Computed values

Within r2SCAN on r2SCAN+rVV10 geometries, a surface Rh atom (bonded to H and 9 Rh; level with the adsorbate-free surface's top heavy atom; one of 2 alike) beside reacted B2H6 (split into B2H5 (on Rh) and H (on Rh)) on adsorbate-free Rh(111) (coverage 1.01 per nm²) (remark: other products may be lower) is found to have a ground-state partial charge on Rh from Bader analysis of 0.00 e and a final-state Bader charge of Rh, including the core-hole charge of -0.12 e.